Simulation summary

When InGa₂AlO₆ (#8) is calculated with HSE06@PBE, the calculated band gap E_g is 3.99 eV.
We ran hybrid DFT (HSE06) on YAl₃N₄ (#156) (keeping the ScAl₃N₄ lattice) and found that its calculated band gap E_g is 3.53 eV.
In the lab, SrSnO3 (orthorhombic perovskite, Pnma) shows a band gap of 4.27 eV (indirect). When cubic perovskite strontium stannate is calculated with GW (G0W0 from PBE), the calculated band gap E_g is 2.92 eV.
When Al3AsSb2 (P3m1) (-1.5% uniaxial strain along [11-20]) is calculated with SCAN, the calculated band gap E_g is 0.41 eV.